| Formula | Symmetry | Functional | Remark | Result |
|---|---|---|---|---|
| TaCu2Al3 | P4/mmm | PET-OMat-S (machine-learned potential) | - | isotropic shear modulus μ (Hill approximation) 50.15 GPa; aggregate Young's modulus Y (VRH) 133.4 GPa; c11 215.5 GPa; c12 77.32 GPa; c13 116.7 GPa; c33 140.4 GPa |
| tetragonal ZrCuAl2 | P4/mmm | PET-MAD-S 1.6 (machine-learned potential) | - | isotropic shear modulus μ (Hill approximation) 70.60 GPa; aggregate Young's modulus Y (VRH) 173.3 GPa; c11 171.0 GPa; c12 77.41 GPa; c13 71.00 GPa; c33 173.3 GPa |
| cubic MnNi2 | Fd-3m | PET-OMat-S (machine-learned potential) | not the ground state | isotropic shear modulus μ (Hill approximation) 71.08 GPa; aggregate Young's modulus Y (VRH) 182.1 GPa; c11 207.1 GPa; c12 104.3 GPa; c44 88.36 GPa; Hill-averaged Poisson ratio 0.281 |
| monoclinic IrSiSe | P21/c | PET-MAD-S 1.6 (machine-learned potential) | - | isotropic shear modulus μ (Hill approximation) 93.54 GPa; aggregate Young's modulus Y (VRH) 230.0 GPa; Hill-averaged Poisson ratio 0.229; polycrystalline longitudinal elastic wave velocity vl 5.283 km/s; S-wave velocity of the polycrystalline material 3.131 km/s; Debye temperature (elastic) 398.7 K |
| orthorhombic CdZnSnO4 | Imma | PET-OMat-S (machine-learned potential) | - | isotropic shear modulus μ (Hill approximation) 51.49 GPa; aggregate Young's modulus Y (VRH) 135.2 GPa; Hill-averaged Poisson ratio 0.312; polycrystalline longitudinal elastic wave velocity vl 5.436 km/s; S-wave velocity of the polycrystalline material 2.839 km/s; Debye temperature (elastic) 398.2 K |
| tetragonal WPt5Al4 | P4/mmm | SevenNet-l3i5 (machine-learned potential) | - | isotropic shear modulus μ (Hill approximation) 31.43 GPa; aggregate Young's modulus Y (VRH) 89.12 GPa; c11 236.3 GPa; c12 182.8 GPa; c13 144.3 GPa; c33 222.1 GPa |
| cubic Mg6NPAs2 | Fm-3m | SevenNet-l3i5 (machine-learned potential) | - | isotropic shear modulus μ (Hill approximation) 15.60 GPa; aggregate Young's modulus Y (VRH) 42.89 GPa; c11 133.2 GPa; c12 18.89 GPa; c44 3.80 GPa; Hill-averaged Poisson ratio 0.375 |
| trigonal TlZnInCl6 | P312 | PET-MAD-S 1.6 (machine-learned potential) | - | isotropic shear modulus μ (Hill approximation) 8.32 GPa; aggregate Young's modulus Y (VRH) 22.14 GPa; c11 44.44 GPa; c12 21.09 GPa; c13 14.48 GPa; c33 22.33 GPa |